Computed values

| Compound | Symmetry | Method | Cell volume per atom [Å³ per atom] |
|---|---|---|---|
| Sn2InAuCu | P3m1 | HISS | 22.5 |
| Cu2MgGeSe4 | I-4 | SCAN | 22.5 |